Simulation summary

Task: estimate the HSE06 on r2SCAN geometries result for an In atom (bonded to 5 O at 2.02 to 2.47 Å) in amorphous In-Zn oxide (In:Zn = 2:1) (defect-free, quenched sample 5) (remark: such values missed their lab check, which had only other elements; a learned potential made the glass).
Answer: C_Q(¹¹⁵In) -466 MHz

Q: What does HSE06 on r2SCAN geometries give for an In atom (bonded to 5 O; to 6 O without the defect; 3.64 Å from the defect) at two interstitial H from a split H2 (charge 0; as one H on metal and a hydroxyl; the metals nearest to either H are In at 1.8 Å, In at 2.6 Å, In at 2.6 Å, In at 2.6 Å and In at 2.7 Å) in amorphous oxide with a metal composition of In:Ga:Zn = 4:1:1 (remark: such values missed their lab check, which had only other elements; a learned potential made the glass)?
A: The C_Q(¹¹⁵In) is -139 MHz.

Q: What does LAK on r2SCAN geometries give for an In atom (bonded to 6 O; 2.88 Å from the defect) at an O vacancy (charge +2; the missing O was bonded to 4 In; nearest metals In at 2.0 Å, In at 2.5 Å, In at 2.9 Å, In at 3.0 Å and Zn at 3.2 Å) in amorphous In-Zn oxide (In:Zn = 5:1) (remark: such values missed their lab check, which had only other elements; a learned potential made the glass; includes a lasting rearrangement of the glass)?
A: The C_Q(¹¹⁵In) is 118 MHz.

Task: estimate the HSE06 on r2SCAN geometries result for an In atom (bonded to 6 O; 3.13 Å from the defect) at an O vacancy (charge 0; the missing O was bonded to 2 In and 1 Ga; nearest metals Ga at 1.6 Å, In at 2.0 Å, In at 2.6 Å, In at 3.1 Å and In at 3.4 Å) in amorphous indium gallium oxide with an atomic In:Ga ratio of 2:1 (remark: such values missed their lab check, which had only other elements; a learned potential made the glass).
Answer: C_Q(¹¹⁵In) 270 MHz

Task: estimate the HSE06 on r2SCAN geometries result for an In atom (bonded to 5 O at 2.05 to 2.45 Å) in amorphous indium gallium oxide with an atomic In:Ga ratio of 1:2 (pristine, quenched model 8) (remark: such values missed their lab check, which had only other elements; a learned potential made the glass).
Answer: C_Q(¹¹⁵In) -357 MHz

Q: What does r2SCAN meta-GGA give for an In atom (bonded to 5 O; to 6 O without the defect; 2.81 Å from the defect) at an O vacancy holding two H (charge 0; as two H on metals; the missing O was bonded to 2 In, 1 Ga and 1 Zn; nearest metals Zn at 1.7 Å, Ga at 2.0 Å, In at 2.8 Å, In at 2.8 Å and In at 3.2 Å) in amorphous oxide with a metal composition of In:Ga:Zn = 3:2:1 (remark: such values missed their lab check, which had only other elements; a learned potential made the glass; includes a lasting rearrangement of the glass)?
A: The C_Q(¹¹⁵In) is 258 MHz and the EFG asymmetry parameter η is 0.47.

Q: What does HSE06 on r2SCAN geometries give for an In atom (bonded to 6 O; 2.37 Å from the defect) at interstitial H (charge -1; as a hydroxyl; nearest metals In at 2.4 Å, In at 2.5 Å, In at 2.7 Å, In at 2.9 Å and Ga at 3.2 Å) in amorphous oxide with a metal composition of In:Ga:Zn = 10:1:1 (remark: such values missed their lab check, which had only other elements; a learned potential made the glass; it may ionize in a larger cell; metals trap two of the electrons, and in HSE06 such forms are almost never as stable as charge +1; includes a lasting rearrangement of the glass)?
A: The C_Q(¹¹⁵In) is -122 MHz.

Task: estimate the LAK on r2SCAN geometries result for an In atom (bonded to 5 O; 3.82 Å from the defect) at an O vacancy (charge 0; the missing O was bonded to 4 In; nearest metals In at 1.7 Å, In at 2.2 Å, In at 2.4 Å, In at 2.8 Å and In at 3.3 Å) in amorphous indium gallium oxide with an atomic In:Ga ratio of 3:1 (remark: such values missed their lab check, which had only other elements; a learned potential made the glass; it may ionize in a larger cell).
Answer: C_Q(¹¹⁵In) 360 MHz